Calculated properties

NaHg2AlBr6 [P1, #1], gap: HSE06
functional: the Bethe-Salpeter equation (on r2SCAN's bands)
S1 exciton binding energy (BSE): 1.095 eV
energy of the first bright exciton relative to the lowest singlet exciton: 0.000 meV
energy of the first non-dark singlet exciton relative to the lowest singlet: 0.000 meV
total oscillator strength of the lowest bright exciton: 0.17 per nm³
first bright exciton's oscillator strength in its most strongly absorbed polarisation: 0.5 per nm³
singlet–triplet exchange splitting of the lowest exciton: 572.6 meV

ordered Ba0.5Sr0.5TiN2 [P4mm, #99]
functional: HSE06
calculated minimum direct band gap: 1.98 eV